With r2SCAN+rVV10, we obtain for PaSc2Na2Se6 in C2/m a volume of 25.8 Å³/atom.
With r2SCAN meta-GGA, we obtain for ZnAmPO in R-3m an absorption of a small sphere in water (400 to 700 nm) of 4.4 μm²/μm³ and an absorption of a small sphere in water (700 to 1350 nm) of 8.5 μm²/μm³.
With r2SCAN meta-GGA, we obtain for Pt9CoSc2 in P4/mmm a sizes of spin moments (with spin-orbit coupling, Co) of 2.41 μB.
With r2SCAN meta-GGA, we obtain for VPb2O2F5 in P-1 an elastic constant (C45) of -0.7 GPa, an elastic constant (C46) of -6.1 GPa and an elastic constant (C56) of -2.6 GPa.